LAK on r²SCAN geometries run on a-InGaZnO4, O atom (bonded to 1 In and 2 Zn; to 1 In and 3 Zn without the defect; 3.34 Å from the defect) at interstitial H (charge -1; as a hydroxyl; nearest metals Zn at 2.3 Å, Ga at 2.4 Å, Zn at 2.6 Å, Ga at 2.7 Å and Zn at 2.7 Å) (remark: such values missed their lab check; a learned potential made the glass; the structure isn't a minimum in HSE06; it may ionize in a larger cell; metals trap two of the electrons, and in HSE06 such forms are almost never as stable as charge +1; includes a lasting rearrangement of the glass) finished: nuclear quadrupole coupling constant C_Q of ¹⁷O = 2.79 MHz